DFT results

Compound & Space group & System & Functional & Remark & Result \\
\hline
orthorhombic HfMoO5 & Pmn2_1 & +1.2% uniaxial strain parallel to [010] & DFT (PBE) & doubtful & mh* (harmonic average over directions) 1.667 mₑ \\
orthorhombic hafnium germanate & Cmmm & - & DFT (PBE) & - & mh* (harmonic average over directions) 1.734 mₑ; modulus of rigidity (Hill average) 110.2 GPa; Young's modulus (Voigt–Reuss–Hill average) 281.0 GPa; Poisson's ratio (Hill) 0.274; speed of sound (longitudinal, polycrystalline) 6.768 km/s; speed of sound (shear waves, polycrystal) 3.773 km/s \\
monoclinic Mg3Zn5O8 & Pm & +2% uniaxial deformation along [001], cell otherwise fixed & PW91 & - & mh* (harmonic average over directions) 0.726 mₑ \\
monoclinic InB2N2P & Cm & - & PW91 & doubtful & mh* (harmonic average over directions) 0.558 mₑ \\
monoclinic SnPtS4 & P2/m & - & rev-vdW-DF2 & - & mh* (harmonic average over directions) 0.436 mₑ \\
rock-salt magnesium sulphide & Fm-3m & under biaxial strain of +0.75% in the (111) plane & RPBE & - & mh* (harmonic average over directions) 0.529 mₑ \\
orthorhombic AgCu3O2 & Cmce & under biaxial strain of -1% in the (001) plane & DFT (PBE) & - & mh* (harmonic average over directions) 0.475 mₑ \\
wolframite-type magnesium tungsten oxide & P2/c & under biaxial strain of -2% in the (010) plane & mBJ & doubtful & mh* (harmonic average over directions) 1.843 mₑ \\
GaAl2PAs2 & Cm & - & PBE+D3 & - & mh* (harmonic average over directions) 0.223 mₑ \\
trigonal Mg6S2Se3Te & P3m1 & - & DFT-LDA & - & mh* (harmonic average over directions) 0.472 mₑ; modulus of rigidity (Hill average) 14.90 GPa; Young's modulus (Voigt–Reuss–Hill average) 40.72 GPa; C11 73.65 GPa; C12 43.00 GPa \\
orthorhombic CuScSiO4 & I2_12_12_1 & at a pressure of 3 GPa & DFT (PBEsol) & doubtful: it relaxed to a cell whose proportions differ from the given one's by over 8% & mh* (harmonic average over directions) 2.969 mₑ \\
monoclinic zinc metasilicate & Cm & +1% uniaxial strain parallel to [001] & PBE+D3 & doubtful & mh* (harmonic average over directions) 1.444 mₑ \\
monoclinic HfZrBr8 & P2 & - & DFT (PBE) & doubtful & mh* (harmonic average over directions) 1.373 mₑ \\
monoclinic Ga2GeSiO7 & Cm & - & optB88-vdW & doubtful & mh* (harmonic average over directions) 2.145 mₑ \\
monoclinic Y4AsO4Cl & P2/m & +0.5% uniaxial strain parallel to [010] & DFT (r2SCAN) & doubtful & mh* (harmonic average over directions) 0.741 mₑ \\
tetragonal HgZnSiSe2S2 & P-4 & +3% biaxial strain parallel to (110), zero out-of-plane strain & DFT (PBEsol) & - & mh* (harmonic average over directions) 0.631 mₑ; E(ε) − E(0) 10.76 meV/atom; mean in-plane stress σ∥ (positive = tensile) 2.561 GPa \\